Simulation summary

Cu substituting for Al at the Σ3 (112)[1-10] symmetric tilt grain boundary in L12 Al3Sc (substituting for Al 0.3 Å from the boundary plane, one solute atom per 1.64 nm²) was studied in DFT (r2SCAN) (remark: not checked against measurements), where its segregation energy from a substitutional site in bulk Al3Sc (negative if bound) equals 0.03 eV. Within DFT (r2SCAN), Sc substituting for Al at the coincidence interface of Al3Sc(111) with Ta-terminated WC-type TaN(0001) (substituting for Al 3.6 Å from the interface plane, one antisite atom per 0.87 nm², matched at 1:4 surface cells, rotated by 0°, TaN strained by -1.6% and -1.6%) (remark: not checked against measurements; an idealized interface, with no sites tried inside the TaN) is found to have a segregation energy from a substitutional site in bulk Al3Sc (negative if bound) of 0.17 eV. Within DFT (r2SCAN), S substituting for Sc at the coincidence interface of Al3Sc(111) with N-terminated TiN(111) (one solute atom per 0.87 nm², matched at 1:4 surface cells, rotated by 0°, TiN strained by -3.4% and -3.4%) (remark: not checked against measurements; an idealized interface, with no sites tried inside the TiN) is found to have a segregation energy from a substitutional site in bulk Al3Sc (negative if bound) (most stable site) of -0.94 eV. S substituting for Al at the coincidence interface of Al3Sc(111) with Ti(0001) (substituting for Al 0.6 Å from the interface plane, one solute atom per 0.87 nm², matched at 1:4 surface cells, rotated by 0°, Ti strained by -1.6% and -1.6%) was studied in DFT (r2SCAN) (remark: not checked against measurements; an idealized interface, with no sites tried inside the Ti), where its segregation energy from a substitutional site in bulk Al3Sc (negative if bound) equals -1.40 eV. Within RPBE+D4, Cl substituting for Al at the coincidence interface of Al3Sc(111) with two sheets of graphene (one solute per 0.87 nm² of interface, 3:16 surface-cell match, rotation angle 30°, graphene under 1.8% and 1.8% in-plane strain) (remark: not checked against measurements; an idealized interface, with no sites tried inside the graphene; the solute relaxes over 1 Å off that site) is found to have a segregation energy from a substitutional site in bulk Al3Sc (negative if bound) (most stable site) of -2.35 eV. substitutional Sc on the Al site at the Al3Sc(111)/Ru(0001) coincidence interface (0.87 nm² per antisite atom, 3:13 coincidence of surface unit cells, 16.1° in-plane rotation, strain in Ru of 2.7% and 2.7%) was studied in DFT (r2SCAN) (remark: not checked against measurements; an idealized interface, with no sites tried inside the Ru), where its segregation energy from a substitutional site in bulk Al3Sc (negative if bound) (most stable site) equals -0.60 eV. sulfur substituted for aluminum at the coincidence interface of Al3Sc(111) and oxygen-terminated alpha-quartz SiO2(0001) (substituting for Al 1.3 Å from the interface plane, one solute atom per 0.87 nm², matched at 3:4 surface cells, rotated by 30°, SiO2 strained by 1.7% and 1.7%) was studied in DFT (r2SCAN) (remark: not checked against measurements; an idealized interface, with no sites tried inside the SiO2; the partner has distorted; a lower structure may exist; the solute relaxes over 1 Å off that site), where its segregation energy from a substitutional site in bulk Al3Sc (negative if bound) equals -2.17 eV. Cl substituting for Al at the coincidence interface of Al3Sc(111) with Si-terminated 3C-SiC(111) (substituting for Al 2.9 Å from the interface plane, one solute atom per 1.16 nm², matched at 4:13 surface cells, rotated by 13.9°, SiC strained by 4.1% and 4.1%) was studied in DFT (r2SCAN) (remark: not checked against measurements; an idealized interface, with no sites tried inside the SiC), where its segregation energy from a substitutional site in bulk Al3Sc (negative if bound) equals -0.45 eV.